Calculated properties

With HSE06, we obtain for interstitial Ti in zinc-blende InSb in F-43m a shortest Ti–Sb bond length, q = +2 of 2.84 angstrom.